Computed values

compound, symmetry, system, functional, remark, ΔE_sub [eV]
BW2, "I4/mcm, tetragonal", "Ga substitutional on W (Ga_W), site fraction 1/16", GGA-PBEsol, -, 1.3
Mo2O9Zn3, "P2_1/m, monoclinic", "Cd substitutional on Mo (Cd_Mo) (site 2 of 2), site fraction 1/4", GGA-PBEsol, -, 11.6
Ge2MgO6Sn, "R3, rhombohedral", "Bi substitutional on Ge (Bi_Ge) (site 2 of 2), site fraction 1/8", r²SCAN, doubtful, 4.1
MoS3Se5W3, "Pm, monoclinic", "Sb substitutional on Mo (Sb_Mo), site fraction 1/4", r²SCAN, doubtful: it includes the strain energy of another functional's geometry, 5.0
Hg19Rb5, "I4/m, tetragonal", "Al substitutional on Hg (Al_Hg) (4-fold site), site fraction 1/19", PET-OMAD-S (machine-learned potential), -, 0.7
As2SbSn, "R3m, rhombohedral", "Cd substitutional on Sb (Cd_Sb), site fraction 1/7", r2SCAN+rVV10+SOC, doubtful: it includes the strain energy of another functional's geometry, -0.1
CoK2S2, "Ibam, orthorhombic", "Sr substitutional on K (Sr_K), site fraction 1/12", r²SCAN, not the ground state, -1.2
BaPdRhGe2, I-4m2, "In substituting for Pd, 1 in 5", PET-MAD-S 1.6 (machine-learned potential), doubtful: it relaxed to a cell whose proportions differ from the given one's by over 8%, 1.5
SiTi, "Cmmm, orthorhombic", "Zr substitutional on Ti (Zr_Ti), site fraction 1/16", r²SCAN, -, 0.2
NiPt7Si8, "Pm, monoclinic", "Ga substitutional on Pt (Ga_Pt) (site 7 of 7), site fraction 1/14", r²SCAN, -, 3.0
Sr2Cu3O5, Cmmm, "Rb substituting for Sr, 1 in 8", r²SCAN, -, 4.0
Au5MgSr, "I-4m2, tetragonal", "Cd substitutional on Mg (Cd_Mg), site fraction 1/4", OFR2, doubtful: it includes the strain energy of another functional's geometry, 0.7